compound & symmetry & system & method & remark & result \\
\hline
benzotriazole adsorbed on hydroxylated α-Al2O3(0001), with 15.3 bridging OH per nm² & - & molecularly adsorbed at 0.73 per nm² & RPBE-D3//r²SCAN+rVV10 & not checked against measurements & ΔE$_{ads}$ (negative means binding) -0.99 eV \\
cubic Y2O3 & Ia-3 & F on O's site, charge 0, spin 1/2, about C1 symmetry, nucleus: Y with 6 O at 2.24 to 2.37 Å, 3.72 Å from the atom with the most spin & DD-PBE0 on HSE06 geometries & this charge is never the stable one & spin-up minus spin-down electron count in the atom's Voronoi cell 0.124 electrons \\
freestanding (010)-oriented ZrO$_{2}$ thin film 6 cation layers thick, cut from the ferroelectric orthorhombic Pca2_1 phase & - & polar along c, each face carrying 2 HF per 27 Å² surface cell & r²SCAN+rVV10 & not checked against measurements; sensitive to the arrangement of H & average bond distance in metal layer 1 counting from the face with the higher vacuum energy 2.177 angstrom; average bond distance in metal layer 2 counting from the face with the higher vacuum energy 2.129 angstrom; average bond distance in metal layer 3 counting from the face with the higher vacuum energy 2.140 angstrom; average bond distance in metal layer 4 counting from the face with the higher vacuum energy 2.139 angstrom; average bond distance in metal layer 5 counting from the face with the higher vacuum energy 2.128 angstrom; average bond distance in metal layer 6 counting from the face with the higher vacuum energy 2.171 angstrom \\
cubic diamond (carbon) & - & Ge–vacancy pair, in the lowest-lying minimum on its diffusion path & r²SCAN & this method missed its lab check & lowest eigenvalue of the elastic dipole tensor in charge state -2, with the Fermi level at the VBM (positive for lattice expansion) -16.8 eV; intermediate principal value of the force dipole tensor (elastic dipole, positive for dilation of the crystal) in the -2 charge state, E$_{F}$ at the valence band top 32.7 eV; largest principal value of the elastic dipole tensor in charge state -2 with the Fermi level at the VBM (positive for lattice expansion) 32.7 eV \\
reaction TiCpCl3* + H* → TiCpCl2* + HCl* on Si-terminated C49-TiSi2(021) (axes a < c < b) & - & - & harmonic transition-state theory on optB88-vdW//rev-vdW-DF2 & the same calculation in rev-vdW-DF2 missed its lab check on barriers; the surface itself rearranges; only an estimate, as no saddle converged & log10 of the site-normalized backward rate constant in s⁻¹ at unit coverages, 300 °C 2.6 \\
freestanding 2H-WS$_{2}$ monolayer with one W vacancy & - & - & r²SCAN+rVV10 & - & charge state with the lowest formation energy at midgap E$_{F}$ 0.00 e \\
the gas-phase dissociative electron attachment e⁻ + Se(NMe2) → Se + NMe2⁻ & - & - & B2GP-PLYP-D3(BJ)//ωB97X-D3(BJ) & not checked against measurements & thermochemical threshold at 0 K 2.03 eV \\
gas-phase DEA channel Al(SiCl3)Cl2 + e⁻ → AlCl2 + SiCl3⁻ & - & - & ωB97M-V//ωB97X-D3(BJ) & not checked against measurements & thermochemical threshold at 0 K 0.03 eV \\
the reaction CH2C(O)CHC(CH)O* → CH2C(O)CHC(C)O* + H* on Mo(111) & - & - & harmonic transition-state theory on r²SCAN+rVV10//rev-vdW-DF2 & the same calculation in rev-vdW-DF2 missed its lab check on barriers & log10 of the forward rate coefficient in s⁻¹ at 200 °C 11.4; log10 of the forward rate coefficient in s⁻¹ at 300 °C 11.6; log10 of the forward rate coefficient in s⁻¹ at 400 °C 11.8; log10 of the site-normalized backward rate constant in s⁻¹ at unit coverages, 300 °C 2.8 \\
tantalum trialuminide & #139 & D0_22 structure, 0.2 at.% excess Ta & r²SCAN + dilute-defect thermodynamics & this method missed its lab check on diffusion in compounds & effective activation energy of Al vacancy diffusion along the c axis at 300 °C (formation + migration) 2.70 eV; E$_{a}$ = E$_{f}$ + E$_{m}$ for diffusion along [001] mediated by Al antisite-vacancy pairs at 300 °C, effective value 12.02 eV; E$_{a}$ = E$_{f}$ + E$_{m}$ for diffusion along [001] mediated by Ta antisite-vacancy pairs at 300 °C, effective value 2.91 eV; effective activation energy of Al interstitial diffusion along the c axis at 300 °C (formation + migration) 6.25 eV; effective activation energy of Ta interstitial diffusion along the c axis at 300 °C (formation + migration) 6.90 eV \\
intermediate complex in the ligand exchange TiI4 + Al(CH3)2Cl → TiClI3 + Al(CH3)2I in the gas phase & - & singlet state, old and new bonds both present & ωB97X-D3(BJ) & - & S − S(separated reactants) at 298 K and 1 bar -161.9 J/(mol K); sum of Hirshfeld charges on the atoms of the first reactant 0.05 e \\
the reaction Ti(CH3)Cp2* → TiCp2* + CH3* on Al-terminated Al3Ti(110) & - & - & r²SCAN+rVV10//rev-vdW-DF2 & this method puts whole depositions too far uphill; a bond is so stretched that an adsorbate may be little more than its pieces & ΔE$_{rxn}$ (species adsorbed separately) 0.21 eV \\
Si$_{40}$C$_{44}$H$_{60}$ model of a-SiC:H at 42 at% H & - & one HF molecule, at the migration bottleneck of one glass model, centred 1.68 Å from the nearest atom before gas insertion, tightest contact 1.30 Å from guest H to host H & rev-vdW-DF2 on r²SCAN+rVV10 geometries & not checked against measurements; the glass is a bond-switching model & bottleneck energy of the easiest permeation path through the glass, relative to the permeant in vacuum 0.41 eV; activation energy for diffusion, from the most stable site to the top of the easiest path through the glass 0.81 eV \\
Zn–W pair (neutral atoms, isolated) & - & lowest-energy state found, with respect to the isolated atoms & scalar-relativistic PBE0 & not checked against measurements & two-body interaction energy at 0.35 Å separation 7792.3 eV; two-body interaction energy at 0.4 Å separation 5254.3 eV; two-body interaction energy at 0.45 Å separation 3674.4 eV; two-body interaction energy at 0.5 Å separation 2638.3 eV; two-body interaction energy at 0.6 Å separation 1405.8 eV; two-body interaction energy at 0.7 Å separation 762.9 eV \\
Heusler Pd2HfAl & Fm-3m & - & TASK & not checked against measurements; the lattice has imaginary phonons at 295 K in one or more functionals & ρ₀ × λ, isotropic constant electron mean free path 10.9 ×10⁻¹⁶ Ω m² \\
reaction dmap* + N2H4* → Hdmap* + NH2NH* on Ni(111) & - & Hdmap: 1-dimethylamino-2-propanol, dmap: 1-dimethylamino-2-propoxide & rev-vdW-DF2 & not checked against measurements & ΔE$_{rxn}$ (species adsorbed separately) 0.33 eV \\